We ran DFT-PBE on rhombohedral BaTi2HfO6 (space group R32) and found that its magnetic moment is 0.16 μ_B/atom. We ran PBE+U on monoclinic Ag5CrSi2O8 (space group C2) and found that its mean atomic volume is 14.4 A^3/atom. When tetragonal thallium indium ditelluride (space group I4/mcm) is calculated with DFT-PBEsol, the formation energy per atom is -0.33 eV per atom. We ran WC on tetragonal ordered MgS0.5Se0.5 (space group P-4m2) (+1% uniaxial strain along [110]) and found that its E(ε) − E(0) is 0.179 meV per atom and its axial stress under uniaxial loading (tensile positive) is 0.267 GPa. We ran DFT-PBE on fluorite-type SnO2 (space group Fm-3m) (remark: doubtful) and found that its electronic density of states near the Fermi level (within about 0.2 eV) is 0.015 states/eV per atom, its second-order elastic constant C11 is 467.9 GPa, its second-order elastic constant C12 is 45.62 GPa and its ν_VRH is 0.365. Experiment gives SnO2 (P42/mnm) a Poisson's ratio of 0.291 (polycrystal, 293 K). We ran PBE+D3(BJ) on WMoTe4 (space group Pm) and found that its mean atomic volume is 24.3 A^3/atom. We ran PET-OMat-S+D3(BJ) (machine-learned potential) on 1T-tin(IV) selenide (remark: without LO-TO splitting) and found that its highest optical phonon frequency at Γ is 246 cm-1. We ran DFT (LDA) on In2Ga2SeTe3 (space group Fmm2) (-2.25% biaxial strain in the (001) plane, other dimensions held) and found that its mean NN distance is 2.684 angstrom, its shortest center-to-vertex distance in the Ga coordination polyhedron is 2.426 angstrom and its distance from gallium to the furthest atom in its first coordination sphere is 2.630 angstrom. We ran PW91 on Al5InN6 (space group C2/m) and found that its computed energy gap is 3.30 eV. We ran PET-MAD-S 1.6 (machine-learned potential) on SrAlS2F (space group P4/mmm) and found that its formation energy per atom is -2.37 eV per atom. When hexagonal ZrS2 (zirconium(IV) sulfide) (space group P6_3/mmc) is calculated with MACE-MPA-0 (machine-learned potential) (remark: doubtful: it includes the strain energy of another functional's geometry), the formation energy per atom is -1.38 eV per atom. Experimentally, ZrS2 (P-3m1) has a formation enthalpy of -135.3 kcal/mol, or -1.956 eV/atom (298 K). We ran DFT-PBEsol on tetragonal HgBa2FeO4 (space group P4/mmm) and found that its mean atomic volume is 18.1 A^3/atom.